VMo2N3 (space group P63/mcm)
functional: r2SCAN meta-GGA
V/N: 9.5 A^3/atom

CNI (space group R3m)
functional: r²SCAN+D4
V/N: 25.9 A^3/atom

AgInF4 (space group P21/c)
functional: r2SCAN meta-GGA
V/N: 14.7 A^3/atom

Na2OsC2 (space group P-3m1, trigonal)
functional: DFT (PBE)
V/N: 19.3 A^3/atom